According to binary-encounter-Bethe (BEB) theory on Hartree-Fock orbitals with an ωB97M-V threshold, gaseous MoO2 (name: molybdenum dioxide) (remark: not checked against measurements) has a kiz (Maxwellian, Te = 2 eV) of 1.8e-16 m³/s, a kiz (Maxwellian, Te = 3 eV) of 1.4e-15 m³/s and a kiz (Maxwellian, Te = 5 eV) of 8.9e-15 m³/s.

At the binary-encounter-Bethe (BEB) theory on Hartree-Fock orbitals with an ωB97M-V threshold level, gaseous TeH(hmds) (name: (bis(trimethylsilyl)amido)hydridotellurium) (remark: not checked against measurements) shows a kiz (Maxwellian, Te = 2 eV) of 1.1e-15 m³/s, a kiz (Maxwellian, Te = 3 eV) of 7.2e-15 m³/s, a kiz (Maxwellian, Te = 5 eV) of 4.4e-14 m³/s and a kiz (Maxwellian, Te = 10 eV) of 2.2e-13 m³/s.

According to binary-encounter-Bethe (BEB) theory on G0W0 levels//ωB97X-D3(BJ), gaseous Mo(iPr)F5 (name: pentafluoro(isopropyl)molybdenum) (remark: not checked against measurements) has a kiz (Maxwellian, Te = 2 eV) of 1.2e-16 m³/s, a kiz (Maxwellian, Te = 3 eV) of 1.5e-15 m³/s, a kiz (Maxwellian, Te = 5 eV) of 1.4e-14 m³/s and a kiz (Maxwellian, Te = 10 eV) of 9.3e-14 m³/s.

According to binary-encounter-Bethe (BEB) theory on G0W0 levels//ωB97X-D3(BJ), gaseous GeMe3(CF3) (name: trimethyl(trifluoromethyl)germane) (remark: not checked against measurements) has a kiz (Maxwellian, Te = 2 eV) of 2e-16 m³/s, a kiz (Maxwellian, Te = 3 eV) of 2e-15 m³/s, a kiz (Maxwellian, Te = 5 eV) of 1.6e-14 m³/s and a kiz (Maxwellian, Te = 10 eV) of 1e-13 m³/s.

At the binary-encounter-Bethe (BEB) theory on Hartree-Fock orbitals with an ωB97M-V threshold level, gaseous V(O)Me2 (name: dimethyloxovanadium) (remark: not checked against measurements) shows a kiz (Maxwellian, Te = 2 eV) of 2.2e-16 m³/s.

According to binary-encounter-Bethe (BEB) theory on G0W0 levels//ωB97X-D3(BJ), gaseous BeBr (name: beryllium monobromide) (remark: not checked against measurements) has a kiz (Maxwellian, Te = 2 eV) of 3.3e-16 m³/s, a kiz (Maxwellian, Te = 3 eV) of 2.3e-15 m³/s, a kiz (Maxwellian, Te = 5 eV) of 1.3e-14 m³/s and a kiz (Maxwellian, Te = 10 eV) of 5.8e-14 m³/s.

At the binary-encounter-Bethe (BEB) theory on G0W0 levels//ωB97X-D3(BJ) level, gaseous toluene (remark: not checked against measurements) shows a kiz (Maxwellian, Te = 2 eV) of 5.7e-16 m³/s, a kiz (Maxwellian, Te = 3 eV) of 4.1e-15 m³/s, a kiz (Maxwellian, Te = 5 eV) of 2.5e-14 m³/s and a kiz (Maxwellian, Te = 10 eV) of 1.2e-13 m³/s.

At the binary-encounter-Bethe (BEB) theory on G0W0 levels//ωB97X-D3(BJ) level, gaseous IrCp(NH3) (name: ammine(cyclopentadienyl)iridium) (remark: not checked against measurements) shows a kiz (Maxwellian, Te = 2 eV) of 4.3e-15 m³/s, a kiz (Maxwellian, Te = 3 eV) of 1.8e-14 m³/s, a kiz (Maxwellian, Te = 5 eV) of 7e-14 m³/s and a kiz (Maxwellian, Te = 10 eV) of 2.5e-13 m³/s.

According to binary-encounter-Bethe (BEB) theory on G0W0 levels//ωB97X-D3(BJ), gaseous HfI2 (name: hafnium diiodide) (remark: not checked against measurements; spin-contaminated) has a kiz (Maxwellian, Te = 2 eV) of 1.4e-15 m³/s, a kiz (Maxwellian, Te = 3 eV) of 8.6e-15 m³/s, a kiz (Maxwellian, Te = 5 eV) of 4.2e-14 m³/s and a kiz (Maxwellian, Te = 10 eV) of 1.7e-13 m³/s.

According to binary-encounter-Bethe (BEB) theory on G0W0 levels//ωB97X-D3(BJ), gaseous MoMe(CO)3 (name: tricarbonyl(methyl)molybdenum) (remark: not checked against measurements) has a kiz (Maxwellian, Te = 2 eV) of 8.9e-16 m³/s, a kiz (Maxwellian, Te = 3 eV) of 5.3e-15 m³/s, a kiz (Maxwellian, Te = 5 eV) of 2.8e-14 m³/s and a kiz (Maxwellian, Te = 10 eV) of 1.3e-13 m³/s.

At the binary-encounter-Bethe (BEB) theory on G0W0 levels//ωB97X-D3(BJ) level, gaseous AlH2I (name: dihydridoiodoaluminium) (remark: not checked against measurements) shows a kiz (Maxwellian, Te = 2 eV) of 4.3e-16 m³/s, a kiz (Maxwellian, Te = 3 eV) of 3.3e-15 m³/s, a kiz (Maxwellian, Te = 5 eV) of 1.9e-14 m³/s and a kiz (Maxwellian, Te = 10 eV) of 8.6e-14 m³/s.

At the binary-encounter-Bethe (BEB) theory on G0W0 levels//ωB97X-D3(BJ) level, gaseous SiF3(OH) (name: trifluoro(hydroxy)silane) (remark: not checked against measurements) shows a kiz (Maxwellian, Te = 2 eV) of 1.6e-17 m³/s, a kiz (Maxwellian, Te = 3 eV) of 2.9e-16 m³/s, a kiz (Maxwellian, Te = 5 eV) of 3.5e-15 m³/s and a kiz (Maxwellian, Te = 10 eV) of 3e-14 m³/s.

At the binary-encounter-Bethe (BEB) theory on G0W0 levels//ωB97X-D3(BJ) level, gaseous Ga(NMe2)3 (name: tris(dimethylamido)gallium) (remark: not checked against measurements) shows a kiz (Maxwellian, Te = 2 eV) of 1.2e-15 m³/s, a kiz (Maxwellian, Te = 3 eV) of 7.5e-15 m³/s, a kiz (Maxwellian, Te = 5 eV) of 4.2e-14 m³/s and a kiz (Maxwellian, Te = 10 eV) of 2.1e-13 m³/s.

At the binary-encounter-Bethe (BEB) theory on G0W0 levels//ωB97X-D3(BJ) level, gaseous BCl2(dmp) (name: dichloro(3-dimethylaminopropyl)borane) (remark: not checked against measurements) shows a kiz (Maxwellian, Te = 2 eV) of 5.6e-16 m³/s, a kiz (Maxwellian, Te = 3 eV) of 4.9e-15 m³/s, a kiz (Maxwellian, Te = 5 eV) of 3.3e-14 m³/s and a kiz (Maxwellian, Te = 10 eV) of 1.8e-13 m³/s.

At the binary-encounter-Bethe (BEB) theory on G0W0 levels//ωB97X-D3(BJ) level, gaseous SiHClI2 (name: chlorodiiodosilane) (remark: not checked against measurements) shows a kiz (Maxwellian, Te = 2 eV) of 6.8e-16 m³/s, a kiz (Maxwellian, Te = 3 eV) of 5.3e-15 m³/s, a kiz (Maxwellian, Te = 5 eV) of 3.2e-14 m³/s and a kiz (Maxwellian, Te = 10 eV) of 1.5e-13 m³/s.

According to binary-encounter-Bethe (BEB) theory on G0W0 levels//ωB97X-D3(BJ), gaseous PI2 (name: phosphorus diiodide) (remark: not checked against measurements) has a kiz (Maxwellian, Te = 2 eV) of 9.2e-16 m³/s, a kiz (Maxwellian, Te = 3 eV) of 6.3e-15 m³/s, a kiz (Maxwellian, Te = 5 eV) of 3.4e-14 m³/s and a kiz (Maxwellian, Te = 10 eV) of 1.4e-13 m³/s.